DFT results

With DFT (PBEsol), we obtain for Sr2CuAg (P4/mmm) a lowest optical phonon at the zone centre (negative if imaginary) of 66.90 cm⁻¹, a resistivity from phonons at 300 K (in the basal plane) of 16.72 μΩ cm, a resistivity from phonons at 300 K (along c) of 16.12 μΩ cm, an electron-phonon coupling constant λ of 0.418 and an electrons' mean free path at 300 K of 7.106 nm.

With PET-OMat-S+D3(BJ) (machine-learned potential), we obtain for the lithium tantalum oxide Li7TaO6 (R3, rhombohedral) (biaxial ε∥ = -2.4%, (0001) plane) an energy relative to the unstrained cell of 6.624 meV/atom and a mean in-plane stress, positive in tension of -5.068 GPa.

Calculations on intermetallic Y2RuCoZn (Imm2, orthorhombic) with r2SCAN+rVV10 yield a formation energy of -0.26 eV/atom.

With DFT-LDA, we obtain for the copper silver silicide Cu5AgSi (P4/mmm, tetragonal) (constrained to the Pd5AgSi lattice) a calculated band gap of 0.00 eV.

With hybrid DFT (HSE06), we obtain for the magnesium silver gallium sulfide Mg2AgGaS4 (I-42m, tetragonal) a calculated smallest direct gap of 3.354 eV and a hole mass (harmonic mean over directions) of 1.919 m_e.

Calculations on InAl4Sb5 (R3m) with MS0 yield a hole mass (harmonic mean over directions) of 0.191 m_e.

Calculations on Zr2Cu2GeSiAs2 (P-4m2, tetragonal) with DFT (r2SCAN) yield a phonon-limited resistivity at 300 K of 17.7 μΩ cm.

With SevenNet-0 (machine-learned potential), we obtain for Nb3VPt6Zn2 (I4mm) a bulk modulus of 189 GPa.

With LAK, we obtain for In2NP (P3m1, trigonal) (biaxial ε∥ = -0.75%, (0001) plane) a volume of 20.9 Å³/atom.

Calculations on the cadmium thorium bromide CdThBr6 (C2/m, monoclinic) with rVV10 yield a mean electron effective mass of 0.48 m_e.

With DFT (PBEsol), we obtain for CuCd2InSe4 (Cm) (+1% biaxial strain in the (010) plane) an energy relative to the unstrained cell of 1.358 meV/atom and a mean in-plane stress, positive in tension of 0.838 GPa.

With DFT (r2SCAN), we obtain for MgSbTe2Br (C2/m) (remark: without LO-TO splitting) a highest zone-center phonon frequency of 237 cm-1.